DFT results

Within DFT (r2SCAN), Na2ZnV2O7 (P-421m) is found to have a formation energy of -2.35 eV atom⁻¹.
Within DFT (r2SCAN), Ba3In4Ge2 (C2/m) is found to have a formation energy of -0.61 eV atom⁻¹.